Compound	Symmetry	Case	Method	Remark	Result
Ni₂Ga₂Pb intermetallic	P3̄m1	-	PBEsol	-	N(E) within ~0.2 eV of EF 0.287 states/eV per atom; modulus of rigidity (Hill average) 29.06 GPa; Young's modulus (Voigt–Reuss–Hill average) 80.09 GPa; c11 133.8 GPa; c12 95.22 GPa; c13 77.57 GPa
MoZn6	Fm-3m	-	HSE06	doubtful: it includes the strain energy of another functional's geometry	formation enthalpy -0.02 eV per atom
TaPtAl intermetallic	F4̄3m	-	SCAN	-	theoretical bandgap energy 0.74 eV
bismuth disulfide	C2/m	-	HSE06+D3(BJ)	-	lowest q = 0 optical phonon frequency ν_opt (minus sign if imaginary) 34.06 cm^-1
A15 V₃Au	-	(001) in-plane biaxial strain of +2.4%	r2SCAN	doubtful: the average over energy may be far from the value at the Fermi level itself, and can even change the other way	N(E) within ~0.2 eV of EF 1.658 states/eV per atom
YRu2Ge2	I4/mmm	on the lattice of CaRu2Ge2	r2SCAN	-	resistivity ρ at 300 K 21.9 μΩ·cm
Bi₂OS₂	C2/m	-	r²SCAN+rVV10	doubtful: it includes the strain energy of another functional's geometry	formation enthalpy -0.77 eV per atom
zirconium platinum silicide ZrPt₃Si₂	P6/mmm	-	r2SCAN	-	c33 385.8 GPa; c44 41.78 GPa; Voigt-Reuss-Hill Poisson ratio ν_VRH 0.389; longitudinal wave speed cL in a polycrystal 4.667 km s⁻¹; speed of sound (shear waves, polycrystal) 1.986 km s⁻¹; Debye temperature (elastic) 264.4 K
SrAgIn intermetallic	Imm2	-	PET-OMAD-S (machine-learned potential)	-	bulk elastic modulus 42 GPa
ordered Ba₀.₅Sr₀.₅AgGa₃	Amm2	-	HSE06	-	bulk elastic modulus 51 GPa
BaPdLiGa intermetallic	R3m	cell parameters taken from BaPdCuGa	HSE06	-	lowest q = 0 optical phonon frequency ν_opt (minus sign if imaginary) 39.09 cm^-1
CdSnTeO6	P312	-	SevenNet-l3i5 (machine-learned potential)	-	cell volume per atom 13.6 Å³/atom
LaAgZn₂ intermetallic	R3̄m	-	PET-OMat-S (machine-learned potential)	doubtful: it relaxed to a cell whose proportions differ from the given one's by over 8%	lowest q = 0 optical phonon frequency ν_opt (minus sign if imaginary) 57.19 cm^-1
TiMoSe3Te	P3m1	-	r²SCAN+rVV10+SOC	-	N(E) within ~0.2 eV of EF 0.358 states/eV per atom
CrGeF₆	R3̄	-	PBEsol	-	cell volume per atom 13.5 Å³/atom
B2 PdAl	-	-	r²SCAN+rVV10	-	cell volume per atom 14.1 Å³/atom